Computed values

When Hf3CN2 [C2/m] (C2/m order with 39% unlike pairs) is calculated with PET-OMAD-S (machine-learned potential), the configurational energy relative to the ordered C2/m structure containing 44% unlike pairs is 6.723 meV/atom.

When ordered SnS<sub>0.5</sub>Se<sub>1.5</sub> [P-3m1] ((0001) biaxial strain, ε = -3%) is calculated with PBE+D3(BJ) (remark: doubtful: the gap is so narrow that the bands may be inverted), the hole eff. mass (directional harmonic avg.) is 0.482 m0.